DFT results

[r²SCAN] Ti4Rh15Sn (P4/mmm, #123): DOS at E_F = 0.85 per eV per atom
[r²SCAN] Pd2InS3 (P-3m1, #164): DOS at E_F = 0.39 per eV per atom
[r²SCAN] Cu4Au5Al (P4/mmm): DOS at E_F = 0.28 per eV per atom
[r²SCAN] Na3Np2VSe6 (C2/m, #12): DOS at E_F = 0.18 per eV per atom
[r²SCAN] Y6Cu2S (P21/c, #14): DOS at E_F = 0.82 per eV per atom
[r²SCAN] SrLaAl (P63/mmc, #194): DOS at E_F = 0.23 per eV per atom
[r²SCAN] Ca4Hg3Sb (I4/mmm, #139): DOS at E_F = 0.34 per eV per atom
[r²SCAN] Ba3Al2Si4 (C2/m, #12): DOS at E_F = 0.40 per eV per atom
[r²SCAN] Ba3Sr2Pd3 (Cm, #8): DOS at E_F = 0.61 per eV per atom
[r2SCAN+rVV10] VSe4I (C2/c, #15): DOS at E_F = 0.20 per eV per atom
[r²SCAN] Hf3Co2Si3 (Cmcm): DOS at E_F = 0.50 per eV per atom
[r2SCAN+rVV10] In2U3Se6 (C2/m): DOS at E_F = 0.44 per eV per atom